Simulation summary

orthorhombic stannous oxide(001) surface in Cmce; r2SCAN+rVV10; semilocal electron affinity: 3.56 eV; semilocal ionisation energy: 5.15 eV; vs experiment: SnO (P4/nmm): electron affinity = 3.8 eV (printed film about 4 nm thick, UPS), ionisation energy = 4.65 eV (film, p-type, measured in air, photoelectron spectroscopy in air)
rhombohedral Bi2Pb4Se7(0001) surface in R-3m; r2SCAN; surface energy: 0.04 J/m2